{"formula": "bixbyite diindium trioxide", "case": "S at the O position (SO), charge +3, spin 1/2, about C1 symmetry, nucleus: In with 4 O at 2.04 to 2.11 Å and 1 S at 2.51 Å, 2.51 Å from the atom with the most spin", "xc": "PBEsol on HSE06 geometries", "remark": "this charge is never the stable one; the isotropic part lacks core polarization", "A_iso(¹¹⁵In) [MHz]": -25.2, "anisotropic ¹¹⁵In hyperfine interaction constant b (A∥ = a + 2b) [MHz]": 13.0}